Computed values

Calculations on 2H-MoSe2:P (P63/mmc, [P] = 5.0×10²⁰ cm⁻³, 1.56% of Se sites) (layered bulk crystal, periodic neutral dopants, pristine r2SCAN+rVV10 cell, no SOC) with LAK on r²SCAN+rVV10 geometries (remark: the same calculation in HSE06 missed its lab check) yield an optical effective mass along c (undoped host with as many holes in rigid bands) of 1.34 m_e and an optical effective mass perpendicular to c (undoped host with as many holes in rigid bands) of 0.872 m_e.